Task: estimate the r2SCAN+rVV10 result for C6H8FeN4O3 (space group P-1).
Answer: electron effective mass me* at 9° to [1−10] 9.8 mₑ and electron effective mass me* at 13° to [11−1] 44 mₑ

Task: estimate the DFT (r2SCAN) result for PdSn(BO3)2 (space group P-1).
Answer: electron effective mass me* at 11° to [111] 1.5 mₑ, electron effective mass me* at 17° to [01−1] 2.1 mₑ and electron effective mass me* at 27° to [1−10] 8.9 mₑ

Q: What does DFT (r2SCAN) give for La2WO6 (space group P21/c)?
A: The electron effective mass along b is 1.8 mₑ, the mn* at 6° to the bc-plane normal is 2.3 mₑ and the electron effective mass me* at 6° from c is 3.7 mₑ.

Task: estimate the r2SCAN+rVV10 result for CsHgNbCl6 (space group No. 149).
Answer: conduction-band effective mass parallel to the ab plane 15 mₑ and me* along c 3.2 mₑ

Q: What does DFT (r2SCAN) give for rubidium dititanate (space group No. 12)?
A: The electron effective mass along b is 1.8 mₑ and the effective electron mass in the a direction is 3.6 mₑ.

Task: estimate the DFT (r2SCAN) result for Cs3VO(CO3)(O2)2 (space group No. 8).
Answer: electron effective mass along b 7.6 mₑ, electron effective mass along a direction 13° from [100] 10 mₑ and electron effective mass in a direction tilted 13 degrees from the perpendicular to the ab plane 12 mₑ

Task: estimate the DFT (r2SCAN) result for CsTl2In3F12 (space group R-3m).
Answer: conduction-band effective mass parallel to the ab plane 0.72 mₑ and me* along c 0.71 mₑ

Task: estimate the r2SCAN+rVV10 result for AgPbCl3 (space group No. 8).
Answer: electron effective mass along b 0.39 mₑ, electron effective mass me* at 4° from c 1.6 mₑ and mn* at 4° to the bc-plane normal 3.6 mₑ